{"compound": "orthorhombic Ni2Si", "method": "the RPA on two polymorphs (on r²SCAN's orbitals)", "energy above the other structure by the RPA [meV per atom]": -4}
{"compound": "α-B2O3", "space_group": "P3_121", "method": "the RPA on two polymorphs (on r²SCAN's orbitals)", "energy above the other structure by the RPA [meV per atom]": 1}